{"compound": "reaction cyclo[CH(SiCl)CHCHCHCH]* → (Cp)* + SiCl* on Si/Ti-terminated C54-TiSi2(131) (axes a < b < c)", "method": "harmonic transition-state theory on rev-vdW-DF2", "remark": "this method missed its lab check on barriers; an earlier saddle may be higher", "log10 of the forward rate constant in s⁻¹ at 200 °C": 10.6, "log10 of the forward rate constant in s⁻¹ at 300 °C": 11.1, "log10 of the forward rate constant in s⁻¹ at 400 °C": 11.4, "log10 of the reverse rate constant in s⁻¹ at 300 °C, per site at unit coverages": 2.2}